rhombohedral NaAlSSe (space group R3m, no. 160), on the lattice of AgAlSSe by HSE06 => calculated minimum direct band gap 2.192 eV
monoclinic PbHg$_{5}$S$_{6}$ (space group Pm, no. 6) by r²SCAN => calculated minimum direct band gap 0.721 eV
Ba3ZrTi2O9 (space group P4/mmm) by GGA-PBE => calculated minimum direct band gap 1.924 eV
orthorhombic MgZr$_{2}$O$_{5}$ (space group Cmcm, no. 63) by r²SCAN => calculated minimum direct band gap 4.993 eV
monoclinic GeSi$_{2}$O$_{6}$ (space group C2, no. 5), +2.4% uniaxial strain along [100], other dimensions held by HSE06 => calculated minimum direct band gap 6.610 eV
orthorhombic Pb$_{2}$ZrTiO$_{6}$ (space group Pmm2, no. 25), +0.5% biaxial strain in the (001) plane by HSE03 => calculated minimum direct band gap 3.387 eV
InSc3O6 (space group R3), +2% biaxial strain in the (0001) plane by GGA-PBEsol => calculated minimum direct band gap 3.427 eV
cubic RbKAu$_{2}$ (space group Fm$\bar{3}$m, no. 225) by r²SCAN => calculated minimum direct band gap 1.642 eV
tetragonal CsPbIBr$_{2}$ (space group P4/mmm, no. 123) by HSE06 => calculated minimum direct band gap 1.987 eV
monoclinic Zn$_{2}$As$_{2}$O$_{7}$ (space group C2/m, no. 12) by HSE06 => calculated minimum direct band gap 3.979 eV
trigonal LaYO$_{3}$ (space group P3m1, no. 156), at 10 GPa by HSE06 => calculated minimum direct band gap 5.899 eV
tetragonal BaCaHf$_{2}$O$_{6}$ (space group P4/mmm, no. 123) by HSE06@PBE => calculated minimum direct band gap 5.472 eV
zinc-blende MgSe (space group F$\bar{4}$3m, no. 216) by PBE0 => calculated minimum direct band gap 4.311 eV [measured: band gap = 4.05 eV (zinc blende, 300 K)]
rhombohedral CdPbSSe (space group R3m, no. 160) by r²SCAN => calculated minimum direct band gap 1.990 eV
cubic BaZrO$_{3}$, +2.4% uniaxial strain along [111] by PBE0@PBE => calculated minimum direct band gap 5.862 eV [measured: unstrained BaZrO3 (cubic perovskite, Pm-3m): smallest direct gap = 5.3 eV (Γ-Γ)]
InGaS$_{2}$, nanosheet by revTPSS => calculated minimum direct band gap 2.065 eV